According to r2SCAN+rVV10, a gain peak (mostly the antisymmetric C-H stretch of CH3 bonded to Si) in the infrared difference spectrum (after less before, reacting groups only, field normal to the surface, 20 cm-1 line width) of the step S-H* + SiMe3(NMe2) → S-SiMe3* + HNMe2 on Ge(100)-(2×1), with one SH and one H on each dimer, and every SH on the same side of the row (1.3 nm² cell) (remark: the product may have lower forms) has a harmonic vibrational frequency of 3102 1/cm. According to r2SCAN+rVV10, a loss peak (mostly the O-H stretch of weakly hydrogen-bonded OH bonded to Si; the higher in wavenumber of 2 such) in the infrared difference spectrum (after less before, reacting groups only, field normal to the surface, 20 cm-1 line width) of the step O-H* + SiH3(NiPr2) → O-SiH3* + HNiPr2 on SiO2(101) (α-cristobalite, 4.9 single silanols/nm²) (1.6 nm² cell) (remark: such values missed their lab check in r2SCAN+rVV10; the product may have lower forms) has a harmonic vibrational frequency of 3773 1/cm. According to RPBE at r2SCAN's lattice, a Be–B defect pair (Be_{i}–B_{Ga}) in wurtzite gallium nitride (P63mc, #186) (charge +2, Cs symmetry, local vibrational mode: the 3rd highest of 13) has a harmonic frequency of 834 1/cm. At the rev-vdW-DF2 level, the band of the bend of OH bonded to two Hf (the lower in wavenumber of 2 such; one mode per cell) at the reacting site after the step O-H* + ZrCl4 → O-ZrCl3* + HCl on hydroxylated monoclinic HfO2(-111), with 2.3 terminal OH and 2.3 bridging OH per nm² (1.3 nm² cell) (remark: such values missed their lab check in r2SCAN+rVV10; the product may have lower forms) shows a harmonic vibrational frequency of 930 1/cm.